Simulation summary

[r2SCAN] chalcopyrite CuInS2 in I-42d, (110) surface, 9.9 Å film: E_vac − E_VBM = 5.22 eV [experiment: CuInS2 (I-42d): ionisation energy = 5.05 eV]
[PBE+D4] CaMgCl4 in C2/m: volume = 24.8 Å³/atom
[PBE] pyrite-type S2Zn (001), film thickness 9.0 Å: specific surface energy = 0.20 J m-2
[HSE06@PBE] Al2TaNbO8 in Cm: calculated max. energy gap near E_F = 5.687 eV, calculated energy gap between occupied and unoccupied states = 5.687 eV
[LDA] rhombohedral PbSSeSn (11-20) in R3m, film thickness 8.5 Å (remark: doubtful: it includes the strain energy of another functional's geometry): specific surface energy = 0.38 J m-2
[PBEsol] ThOS in P4/nmm, (100) surface, 5.9 Å film: EA = 2.96 eV
[B3LYP] tetragonal CdO2Zn in P-4m2: calculated max. energy gap near E_F = 1.817 eV, calculated energy gap between occupied and unoccupied states = 1.817 eV
[PBEsol] orthorhombic IrO4W (010) in Cmmm, film thickness 13.4 Å: specific surface energy = 1.02 J m-2
[LDA] rhombohedral BrPZn2 in R3m (remark: doubtful): second-order elastic constant C44 = 8.85 GPa, isotropic Poisson ratio (VRH) = 0.348
[PET-MAD-S 1.6 (machine-learned potential)] SrTa3C6 in R3m: volume = 12.4 Å³/atom
[r2SCAN] HfTiSi4 in Amm2, (010) surface, 5.4 Å film: WF = 4.58 eV
[PBE] MnTe2 in Pa-3, (001) surface, 6.3 Å film: total magnetic moment per atom = 1.04 μ_B/atom
[PBEsol] orthorhombic PdSSe in Pca21 (remark: without LO-TO splitting): highest optical phonon frequency at Γ = 364 cm⁻¹
[RPBE+U] cubic In4PSb3 in P-43m, Zn substitutional on In, 6.25% Zn substitution: calculated energy gap between occupied and unoccupied states = 0.000 eV
[rev-vdW-DF2] monoclinic LiSbSe2 (010) in P21/m, film thickness 11.5 Å: calculated band gap = 0.43 eV
[PBEsol] InGa2Al2Sb5 in R3m, (11-20) surface, 4.4 Å film: calculated smallest valence-to-conduction band gap at the same k-point = 1.331 eV
[PW91] VCoSi in F-43m, neutral Co vacancy, 24-atom cell, from the pure elements (remark: doubtful: it includes the strain energy of another functional's geometry): formation enthalpy = 3.10 eV
[PBE] monoclinic Ge3Si5Ti8 in P2/m, neutral Si monovacancy (site 4 of 4), supercell size: 32 atoms: density of states N(E) averaged over approximately E_F ± 0.4 eV = 0.652 states/eV per atom
[PBEsol] R8 Sn in R-3, (11-20) surface, 7.0 Å film, hydrogen-capped: z_max − z_min of the non-H nuclei in the slab = 5.701 Å, shortest distance between non-H atoms = 2.805 Å
[PW91] low cristobalite (O2Si), (001)-oriented surface, film thickness 7.0 Å: EA = 4.51 eV [experiment: O2Si (amorphous): electron affinity = 0.9 eV (300 K, approximate)]
[r2SCAN+D3(BJ)] trigonal Cl2CuNa (11-20) in P3m1, film thickness 4.1 Å: specific surface energy = 0.21 J m-2
[r2SCAN+D3(BJ)] monoclinic Se3Th in P21/m: shear modulus (VRH average) = 16.61 GPa, Hill-averaged Young's modulus = 42.33 GPa, isotropic Poisson ratio (VRH) = 0.274
[PBE] rhombohedral CGeSn2 (11-20) in R3m, film thickness 7.8 Å (remark: doubtful: it includes the strain energy of another functional's geometry): specific surface energy = 0.52 J m-2
[r2SCAN] hcp Zn (remark: doubtful: the k-mesh, or the interpolation on it, may be too coarse): unit-cell parameter a = 2.593 Å, cell parameter along the c axis = 5.025 Å [experiment: a = 2.66, c = 4.94 Å (hexagonal)]